DFT results

crystal  space group  theory  result
TaNbPtAu  P4mm  r2SCAN meta-GGA  mean Bader basin volume (Ta) 14.9 Å³; mean Bader basin volume (Nb) 15.0 Å³; mean Bader basin volume (Pt) 19.4 Å³; mean Bader basin volume (Au) 19.3 Å³
tetragonal Mg$_{30}$ZnSnO$_{32}$ (magnesium zinc tin oxide)  P4/mmm  r2SCAN meta-GGA  mean Bader basin volume (Mg) 4.5 Å³; mean Bader basin volume (Zn) 8.5 Å³; mean Bader basin volume (Sn) 14.8 Å³; mean Bader basin volume (O) 14.2 Å³
monoclinic intermetallic Zr$_4$PdCu$_3$  Cm  r2SCAN meta-GGA  mean Bader basin volume (Zr) 16.0 Å³; mean Bader basin volume (Pd) 22.4 Å³; mean Bader basin volume (Cu) 18.7 Å³
orthorhombic intermetallic CaInBi  Pnma  r2SCAN+rVV10  mean Bader basin volume (Ca) 16.2 Å³; mean Bader basin volume (In) 29.2 Å³; mean Bader basin volume (Bi) 46.9 Å³
HfMnNiAl5  I4mm  r2SCAN meta-GGA  mean Bader basin volume (Hf) 17.0 Å³; mean Bader basin volume (Mn) 17.4 Å³; mean Bader basin volume (Ni) 19.2 Å³; mean Bader basin volume (Al) 13.0 Å³
tetragonal intermetallic Ti$_2$MoNi  P4/mmm  r2SCAN meta-GGA  mean Bader basin volume (Ti) 10.2 Å³; mean Bader basin volume (Mo) 20.1 Å³; mean Bader basin volume (Ni) 17.3 Å³
RaSrHfSnO6  F-43m  r2SCAN meta-GGA  mean Bader basin volume (Ra) 23.6 Å³; mean Bader basin volume (Sr) 17.5 Å³; mean Bader basin volume (Hf) 9.7 Å³; mean Bader basin volume (Sn) 9.6 Å³; mean Bader basin volume (O) 13.7 Å³
orthorhombic intermetallic Pd$_6$In$_5$Ga  Cmmm  r2SCAN meta-GGA  mean Bader basin volume (Pd) 18.2 Å³; mean Bader basin volume (In) 16.4 Å³; mean Bader basin volume (Ga) 12.8 Å³
monoclinic Ba$_2$CaSnS$_4$ (barium calcium tin sulfide)  P2/m  r2SCAN+rVV10  mean Bader basin volume (Ba) 26.6 Å³; mean Bader basin volume (Ca) 14.2 Å³; mean Bader basin volume (Sn) 23.9 Å³; mean Bader basin volume (S) 33.3 Å³
orthorhombic RaV$_2$O$_6$ (radium vanadium oxide)  C222  r2SCAN meta-GGA  mean Bader basin volume (Ra) 27.3 Å³; mean Bader basin volume (V) 7.8 Å³; mean Bader basin volume (O) 17.6 Å³
rhombohedral RbSmSe$_2$ (rubidium samarium selenide)  R$\bar{3}$m  r2SCAN+rVV10  mean Bader basin volume (Rb) 28.4 Å³; mean Bader basin volume (Sm) 18.8 Å³; mean Bader basin volume (Se) 39.0 Å³
monoclinic intermetallic La$_2$Y$_2$Mg  C2/m  r2SCAN meta-GGA  mean Bader basin volume (La) 37.1 Å³; mean Bader basin volume (Y) 30.4 Å³; mean Bader basin volume (Mg) 31.9 Å³